Simulation summary

| Compound | Space group | Functional | Remark | Maximum local magnetic moment [Bohr magnetons] | Saturation magnetic polarisation J_s [T] | Magnitude of the spin polarization at the Fermi level [%] | Lowest energy among non-FM spin configurations, referenced to FM [meV per magnetic atom] |
|---|---|---|---|---|---|---|---|
| Zn₂TiTe₄ | No. 143 | r2SCAN+rVV10 | the magnetic order is undecided | 0.06 | 0.00 | 6 | 0.0 |